Computed values

| compound | space group | case | functional | result |
|---|---|---|---|---|
| Mo3S3Se2Te | Cm | +1.5% biaxial strain in (001), no Poisson relaxation | HSE06+D3(BJ) | calculated smallest direct gap 1.688 eV; E_strain 7.146 meV per atom; mean in-plane stress σ_∥ (positive = tensile) 3.966 GPa |
| Ba3Lu4O9 | R32 | - | SevenNet-0 (machine-learned potential) | bulk elastic modulus 108 GPa |